Simulation summary

According to DFT-PBEsol, the neutral point defect V_O in Al2O3 in R-3, rhombohedral (periodic cell with 40 atoms) has a calculated largest eigenvalue gap in the neighborhood of the Fermi level of 3.752 eV and a calculated highest occupied to lowest unoccupied eigenvalue gap of 3.752 eV. As measured, undoped Al2O3 (phase not stated) has a band gap of 8.8 eV (direct).
At the DFT (LDA) level, the point defect I_Te in Zn2SeTe in P-4m2, tetragonal (1 out of 8) shows a calculated largest eigenvalue gap in the neighborhood of the Fermi level of 0.752 eV and a calculated highest occupied to lowest unoccupied eigenvalue gap of 0.000 eV. Measurements on undoped ZnSe0.5Te0.5 (alloy, F-43m) find a band gap of 2.3 eV.
According to SCAN, the neutral point defect Y_Nb (6-fold site) in YScNb2O8 in P2, monoclinic (periodic cell with 24 atoms) has a calculated largest eigenvalue gap in the neighborhood of the Fermi level of 2.716 eV and a calculated highest occupied to lowest unoccupied eigenvalue gap of 0.043 eV.
According to HSE06+D3(BJ), the point defect Ga_Sn (site 2 of 2) in Sn3GeO8 in Immm, orthorhombic (1 out of 6) has a calculated largest eigenvalue gap in the neighborhood of the Fermi level of 2.514 eV, a calculated highest occupied to lowest unoccupied eigenvalue gap of 0.000 eV and a maximum local spin moment of 0.150 μB.
At the DFT-HSE06 level, the neutral point defect V_S (next to 2 Ge and 1 Sn) in a sheet of Sn2GeS2Se4 (periodic cell with 27 atoms) shows a calculated largest eigenvalue gap in the neighborhood of the Fermi level of 0.984 eV and a calculated highest occupied to lowest unoccupied eigenvalue gap of 0.984 eV.
According to MS2, Ge3Si3N8 in P-6, hexagonal has a calculated largest eigenvalue gap in the neighborhood of the Fermi level of 3.597 eV and a calculated highest occupied to lowest unoccupied eigenvalue gap of 3.597 eV.
According to DFT-r2SCAN, the point defect Si_N (next to 4 In, 1 Sc and 1 Y) in YScInN3 in I4mm, tetragonal (1 out of 15) has a calculated largest eigenvalue gap in the neighborhood of the Fermi level of 0.275 eV and a calculated highest occupied to lowest unoccupied eigenvalue gap of 0.275 eV.
At the DFT-PBE level, the point defect Al_Ge (next to 1 Ge and 3 Si) in GeSi2 in P-1, triclinic (1 out of 8) shows a calculated largest eigenvalue gap in the neighborhood of the Fermi level of 0.319 eV and a calculated highest occupied to lowest unoccupied eigenvalue gap of 0.000 eV.